Calculated properties

According to PBE0-D3(BJ), gaseous Sr(NMe2)2 has a dipole moment of 4.96 D, a HOMO eigenvalue of -4.64 eV, a calculated H-L gap of 3.20 eV, a ZPE correction to the electronic energy of 415.9 kJ/mol, a S° at T = 298 K of 439 J/(mol K) and a harmonic wavenumber of the most intense infrared absorption of 2901 cm-1.

At the transition-state theory on HSE06-D3(BJ)//r2SCAN+rVV10 with a ωB97M-V cluster correction level, the etch step (*Si)SiCl3 + *Ge-Cl → *Si-*Ge + SiCl4(g), where the two that stay were already bonded before the step (SiCl4 leaving, with a neighbour's Cl; once the site has reacted with 2 HCl) on 2×1-reconstructed Si0.5Ge0.5(100) surface, one Cl per dimer atom (1.22 nm² cell) (remark: r2SCAN+rVV10 missed its lab check on barriers; includes the strain of a crowded layer; one random arrangement of the alloy) shows a log10 of the rate constant of the barrier-crossing step at 25 °C, with k in s⁻¹ of -10.7, a log10 of the rate constant of the barrier-crossing step at 250 °C, with k in s⁻¹ of -0.4 and a log10 of the rate constant of the barrier-crossing step at 600 °C, with k in s⁻¹ of 5.1.

At the HSE06 ΔSCF on r2SCAN geometries level, an interstitial fluorine atom in alpha-quartz silicon dioxide (P3_221) (charge -1, atom: Si with 4 O at 1.65 to 1.73 Å and 1 F at 1.72 Å, 1.7 Å from the defect) (remark: such values missed their lab check; the frozen core may make Si's shifts 10 to 20% too large) shows an EB(Si 2p) − EB(Si 2p, perfect crystal) of -1.39 eV.

At the r2SCAN-D4//PBE0-D3(BJ) level, gaseous ZrF4 (10 Pa in 100 Pa of N2) (remark: not checked against measurements) shows a log10 of the equilibrium monomer fraction at 100 °C, per formula unit of -1.0, a log10 of the equilibrium monomer fraction at 200 °C, per formula unit of 0.0, a log10 of the equilibrium monomer fraction at 300 °C, per formula unit of 0.0 and a log10 of the equilibrium monomer fraction at 400 °C, per formula unit of 0.0.